Calculated properties

| Formula | System | Functional | Net spin on all the Mg atoms [electrons] | Net spin on all the N atoms [electrons] | Net spin on all the Na atoms [electrons] | Net spin on all the O atoms [electrons] |
|---|---|---|---|---|---|---|
| rock-salt magnesium oxide | defect pair of Mg-site Na and O-site N, charge state -1, S = 1/2, approximately C_4v symmetry | HSE06 hybrid DFT | 0.04 | 0.82 | 0.04 | 0.10 |